Computed values

Compound & Space group & System & Theory & Remark & Isotropic ²⁹Si hyperfine coupling a [MHz] & Axial ²⁹Si hyperfine coupling b (A∥ = a + 2b) [MHz] \\
\hline
diamond cubic silicon & Fd$\bar{3}$m & Cd at a substitutional site (Cd$_{Si}$), charge -1, spin 1/2, about Cs symmetry, nucleus: Si with 3 Si at 2.32 to 2.35 Å and 1 Cd at 2.49 Å, 4.07 Å from the atom with the most spin, mean of 2 alike & HSE06 & sensitive to the k-mesh; the isotropic part lacks core polarization & -11.7 & -5.31 \\